## Bi₂Ge₃O₉ (P6₃/m)
r²SCAN with independent particles and HSE06's gap, at 589 nm results
birefringence Δn at 589 nm for a photon energy below the direct gap: 0.029
real part of the refractive index at 589 nm (provided the direct gap exceeds the photon energy): 1.91